Simulation summary

clean Si₀.₅Ge₀.₅(001) surface with (2×1) periodicity, reaction SiH4(g) → SiH3* + H* (dissociative adsorption) at the two atoms of one dimer (bare Si and bare Si), 2.46 nm² cell
functional: transition-state theory on HSE06-D3(BJ)//r2SCAN+rVV10
remark: r2SCAN+rVV10 missed its lab check on barriers; one random arrangement of the alloy
log k (base 10, s⁻¹) referenced to the adsorbed state, T = 800 °C: 10.2
log k (base 10, s⁻¹) referenced to the adsorbed state, T = 1000 °C: 10.5

hydroxylated α-Al₂O₃(0001) with 15.3 bridging OH/nm², reaction (O)2Al(OiPr)* + H2O → (O)2Al(OH)* + iPrOH (co-reactant's ligand exchange; following O-H* + AlMe2(OiPr) → O-AlMe(OiPr)* + CH4 and then O-H* + O-AlMe(OiPr)* → (O)2Al(OiPr)* + CH4; the grafted Al is bonded to one Al, two O and one OH of the surface), 1.37 nm² cell
functional: transition-state theory on ωB97M-V//r2SCAN+rVV10
remark: r2SCAN+rVV10 missed its lab check on barriers; the products lie above the transition state
log k (base 10, s⁻¹) referenced to the adsorbed state, T = 300 °C: 8.0
log k (base 10, s⁻¹) referenced to the adsorbed state, T = 400 °C: 8.8

hydroxylated α-cristobalite SiO₂(101) with 4.9 single silanols per nm², reaction O-Si(nPr)Cl2* + H2O → O-Si(nPr)Cl(OH)* + HCl (co-reactant's ligand exchange; following O-H* + Si(nPr)Cl3 → O-Si(nPr)Cl2* + HCl; the grafted Si is bonded to one O of the surface), 1.63 nm² cell
functional: transition-state theory on rev-vdW-DF2//r2SCAN+rVV10
remark: r2SCAN+rVV10 missed its lab check on barriers
log k (base 10, s⁻¹) referenced to the adsorbed state, T = 300 °C: 6.1
log k (base 10, s⁻¹) referenced to the adsorbed state, T = 400 °C: 6.9

otherwise H-covered Si(110), reaction SiH2Cl2(g) → SiHCl2* + H* (dissociative adsorption) at two bonded surface atoms (bare Si and bare Si), 1.25 nm² cell
functional: transition-state theory on rev-vdW-DF2//r2SCAN+rVV10
remark: r2SCAN+rVV10 missed its lab check on barriers
log k (base 10, s⁻¹) referenced to the adsorbed state, T = 800 °C: 10.1
log k (base 10, s⁻¹) referenced to the adsorbed state, T = 1000 °C: 10.3

H-passivated Ge(111), one H per top Ge, reaction Ge-H* + MoO2Cl2 → Ge-MoO2Cl* + HCl (ligand exchange on a hydrogen-ended surface), 1.25 nm² cell
functional: transition-state theory on rev-vdW-DF2//r2SCAN+rVV10
remark: not checked against measurements
log k (base 10, s⁻¹) referenced to the adsorbed state, T = 300 °C: 3.2
log k (base 10, s⁻¹) referenced to the adsorbed state, T = 400 °C: 4.6

β-Si3N4(0001) with 6.0 NH2 and 6.0 NH per nm², reaction N-H* + Si(nPr)(OMe)3 → N-Si(nPr)(OMe)2* + MeOH (first ligand exchange), 1.50 nm² cell
functional: transition-state theory on r2SCAN+rVV10
remark: this method missed its lab check on barriers; a higher saddle may lie on the way
log k (base 10, s⁻¹) referenced to the adsorbed state, T = 100 °C: -1.9
log k (base 10, s⁻¹) referenced to the adsorbed state, T = 200 °C: 1.0
log k (base 10, s⁻¹) referenced to the adsorbed state, T = 300 °C: 2.8
log k (base 10, s⁻¹) referenced to the adsorbed state, T = 400 °C: 4.2